- F adatom on a freestanding SnO monolayer: r2SCAN+rVV10 most stable charge with Fermi level in mid gap -1 e